First-principles data

- Mo (110)/matlockite-type LaOCl (001): r2SCAN+rVV10 (remark: this method failed a lab check: a work of adhesion's change between two substrates) W_sep 0.74 J/m², effective work of adhesion min(W_sep, 2γ_metal) 0.74 J/m², contact angle 141 deg
- Pd/AlGaSb2 (110) stack: r2SCAN with HSE06 band edges (remark: this method failed a lab check: a barrier's change between two contacts on one III–V crystal; this method failed a lab check: a barrier's change between two nitrides or other such compounds on Si or Ge) n-type barrier height 0.47 eV, p-type barrier height 0.38 eV